TeO2(100) on top of MgF2(100), fit 2; r²SCAN+rVV10 with HSE06 band edges; E_v(TeO2) - E_v(MgF2): 5.01 eV; E_c(TeO2) - E_c(MgF2): -0.494 eV
ZnAl2Te4(001) on top of BaSnO3(110), fit 4; r²SCAN+rVV10 with HSE06 band edges; E_v(ZnAl2Te4) - E_v(BaSnO3): 2.74 eV; E_c(ZnAl2Te4) - E_c(BaSnO3): 2.35 eV
P-1 CaGe2O5(010) on P4/nmm BiOBr(001); r²SCAN+rVV10; work per unit area to separate the interface into two free surfaces: 0.380 J/m^2; minimum atom–atom distance between film and substrate: 2.34 angstrom; dipole-induced potential shift at the interface: -0.669 eV
P63/mmc NbSe2(0001) on I-42d CuGaTe2(103); r²SCAN+rVV10; minimum atom–atom distance between film and substrate: 2.34 angstrom; dipole-induced potential shift at the interface: 0.949 eV
β-(Al0.125Ga0.875)2O3/β-Al0.75In0.25GaO3 interface, coherently strained to (−201)-oriented β-Ga2O3; a dielectric-dependent hybrid + spin-orbit coupling (remark: this method failed a lab check: barrier for holes); E_v(β-(Al0.125Ga0.875)2O3) - E_v(β-Al0.75In0.25GaO3): -0.0928 eV
Im-3m Nb(110) on Pca21 HfO2(110), fit 3; r²SCAN+rVV10 (remark: this method failed a lab check: work of separation); work per unit area to separate the interface into two free surfaces: 2.31 J/m^2
amorphous SiO2/HfO2 with an oxide layer of 75% Sr and 25% In; r²SCAN (remark: a learned potential made the glass); additional thickness: 2.46 angstrom; formation energy per cation from the crystalline oxide: -0.773 eV
Cu2GeS3(010) grown on InTaO4(110); r²SCAN+rVV10; work per unit area to separate the interface into two free surfaces: 1.12 J/m^2; minimum atom–atom distance between film and substrate: 1.84 angstrom; dipole-induced potential shift at the interface: 0.639 eV
Nd2O2Te(101) grown on trigonal La2O3(01-11); r²SCAN+rVV10; work per unit area to separate the interface into two free surfaces: 1.21 J/m^2; minimum atom–atom distance between film and substrate: 2.39 angstrom; dipole-induced potential shift at the interface: -0.0525 eV
Ag(111) grown on BaO2H2(10-1), fit 2; r²SCAN+rVV10; minimum atom–atom distance between film and substrate: 2.32 angstrom; dipole-induced potential shift at the interface: 1.75 eV
ZrNCl/BiI3 vdW heterojunction; r²SCAN+rVV10 with HSE06 band edges (remark: this method failed a lab check: barrier for holes); E_v(BiI3) - E_v(ZrNCl): 0.603 eV
RuSb2(010) grown on Bi2O2Se(112), fit 2; r²SCAN+rVV10; work per unit area to separate the interface into two free surfaces: 0.574 J/m^2; minimum atom–atom distance between film and substrate: 2.62 angstrom; dipole-induced potential shift at the interface: 0.838 eV
Ba2TiSi2O8(100) covered by Bi3Se4(0001); r²SCAN+rVV10 with HSE06 band edges (remark: this method failed a lab check: a barrier's change between two metals on one substrate); Φ_Bn: 1.44 eV; Φ_Bp: 4.42 eV
hexagonal Hf3Pd2In3 (space group P-62m); r²SCAN; average volume per atom: 20 Å^3/atom
Rb2CaH4(001) grown on hexagonal MoS2(0001); r²SCAN+rVV10; work per unit area to separate the interface into two free surfaces: 0.247 J/m^2; minimum atom–atom distance between film and substrate: 3.27 angstrom; dipole-induced potential shift at the interface: -0.856 eV
Ir2Si(100) grown on Co2AlSi2(01-11); r²SCAN+rVV10; work per unit area to separate the interface into two free surfaces: 4.60 J/m^2; minimum atom–atom distance between film and substrate: 2.27 angstrom; interfacial contact potential: 0.00290 eV
ScPtSb(110) grown on AlSb(110); r²SCAN+rVV10; work per unit area to separate the interface into two free surfaces: 1.84 J/m^2; minimum atom–atom distance between film and substrate: 2.70 angstrom; dipole-induced potential shift at the interface: 0.0946 eV
I41md NbP(101) on F-43m InP(110); r²SCAN+rVV10; minimum atom–atom distance between film and substrate: 2.50 angstrom; dipole-induced potential shift at the interface: 0.0169 eV
Pm-3m RbCaF3(110) on F-43m ZnS(110); r²SCAN+rVV10 with HSE06 band edges; E_v(RbCaF3) - E_v(ZnS): -4.22 eV; E_c(RbCaF3) - E_c(ZnS): 1.09 eV
In0.5625Al0.1875Ga0.25As/InAlAs (In content 56.25%) interface, coherently strained to (001)-oriented InP; HSE06 + spin-orbit coupling; E_c(In0.5625Al0.4375As) - E_c(In0.5625Al0.1875Ga0.25As): 0.285 eV; E_v(In0.5625Al0.1875Ga0.25As) - E_v(In0.5625Al0.4375As): 0.126 eV; calculated band gap E_g of In0.5625Al0.1875Ga0.25As: 0.882 eV; calculated band gap E_g of In0.5625Al0.4375As: 1.29 eV
AlSb(110) on top of BiAlO3(11-20); r²SCAN+rVV10 with HSE06 band edges; E_v(AlSb) - E_v(BiAlO3): 2.45 eV; E_c(AlSb) - E_c(BiAlO3): 0.327 eV
ZnAs2(100) grown on SrTiO3(100); r²SCAN+rVV10; work per unit area to separate the interface into two free surfaces: 0.667 J/m^2; minimum atom–atom distance between film and substrate: 2.02 angstrom; dipole-induced potential shift at the interface: 0.324 eV
tetragonal ordered Hf0.5Zr0.5N (space group P4/mmm); r²SCAN; first-step aluminum uptake by weight of starting material: 27.2 %
In0.3125Ga0.6875As/In0.9375Al0.0625As0.375P0.625 on In0.75Al0.25As(001); HSE06 + spin-orbit coupling; E_c(In0.9375Al0.0625As0.375P0.625) - E_c(In0.3125Ga0.6875As): 0.245 eV; E_v(In0.3125Ga0.6875As) - E_v(In0.9375Al0.0625As0.375P0.625): 0.394 eV; calculated band gap E_g of In0.3125Ga0.6875As: 0.364 eV; calculated band gap E_g of In0.9375Al0.0625As0.375P0.625: 1.00 eV
NaF(100) on top of BaS3(001); r²SCAN+rVV10 with HSE06 band edges; E_v(NaF) - E_v(BaS3): -2.28 eV; E_c(NaF) - E_c(BaS3): 4.11 eV
HfSSe/ZrSSe vdW heterojunction; HSE06 with r²SCAN's spin-orbit shift; calculated band gap E_g of ZrSSe: 1.38 eV; calculated band gap E_g of HfSSe: 1.41 eV
RuP2(101) on top of Ba2ZnO3(001); r²SCAN+rVV10 with HSE06 band edges; E_v(RuP2) - E_v(Ba2ZnO3): 2.19 eV; E_c(RuP2) - E_c(Ba2ZnO3): -1.23 eV
Pm-3m KMgF3(100) on Fm-3m BaO(100); r²SCAN+rVV10; work per unit area to separate the interface into two free surfaces: 1.88 J/m^2; minimum atom–atom distance between film and substrate: 2.06 angstrom; dipole-induced potential shift at the interface: 1.37 eV
I4/mmm SnF4(001) on R3m MoS2(0001); r²SCAN+rVV10; work per unit area to separate the interface into two free surfaces: 0.218 J/m^2; minimum atom–atom distance between film and substrate: 3.02 angstrom; dipole-induced potential shift at the interface: 1.25 eV
hexagonal CuAlO2(10-10) on top of KZnF3(100); r²SCAN+rVV10 with HSE06 band edges; E_v(CuAlO2) - E_v(KZnF3): 3.53 eV; E_c(CuAlO2) - E_c(KZnF3): 0.655 eV
orthorhombic Nb4V2Si5 (space group Ibam); phonons alone in r²SCAN, at 300 K; r2SCAN electron mean free path at 300 K: 2.7 nm
Bi(0001) grown on Al4CO4(110); r²SCAN+rVV10; minimum atom–atom distance between film and substrate: 2.68 angstrom; dipole-induced potential shift at the interface: -0.711 eV